[GGA-PBEsol] HfTi2Rh2NiAl3 (Amm2): Debye temperature from elastic constants = 424.4 K
[r2SCAN+D3(BJ)] Al3As2GaP2 (Amm2), +1.6% uniaxial strain along [100], other dimensions held: low-frequency dielectric constant = 10.5
[PET-OMat-S (machine-learned potential)] AlCoLiV (F-43m), -2.4% biaxial strain in the (001) plane: E_strained − E_unstrained = 11.08 meV atom⁻¹, average of the two in-plane principal stresses (tension taken as positive) = -6.301 GPa
[revTPSS] AgNaS (P4/nmm): conduction-band effective mass = 0.12 m_e
[LDA] CuMoPt2 (P4/mmm): formation energy = -0.31 eV atom⁻¹
[GGA-PBEsol] AlAu2Ca (P63/mmc) (remark: without LO-TO splitting): highest-frequency Γ mode without LO–TO splitting = 265 cm^-1
[optB88-vdW] CaGeIr2Ti (I-4m2): V/N = 18.9 Å³ per atom
[r²SCAN] Na3InP2 (Ibam), -3% biaxial strain in the (001) plane: ε_∞ (isotropic average) = 6.672, polarization-averaged long-wavelength refractive index = 2.583